Computed values

PET-OMat-S (machine-learned potential) predicts that Pb2CGe [R3m] has a bulk modulus of 45 GPa.
r²SCAN predicts that PtPd4RuSi3 [Pm] has a density of states within about 0.2 eV of the Fermi level of 0.366 states/eV per atom.
PBEsol predicts that Ir₂Cu [I4/mcm, No. 140] ((001) plane strained biaxially by +2%, remaining dimensions unchanged) has a mean distance to the nearest neighbour of 2.409 Å, a shortest distance from Ir to its first shell of neighbours of 2.534 Å and a longest distance from Ir to its first shell of neighbours of 2.860 Å.
PBEsol gives LiNa2CuSe2 [P-6m2] (+0.5% biaxial strain in the (0001) plane) a lattice constant a of 4.176 Å, a lattice constant c of 7.858 Å, a density of 3.839 g/cm³, a mean distance to the nearest neighbour of 2.640 Å, a shortest distance from Na to its first shell of neighbours of 3.099 Å and a longest distance from Na to its first shell of neighbours of 3.122 Å.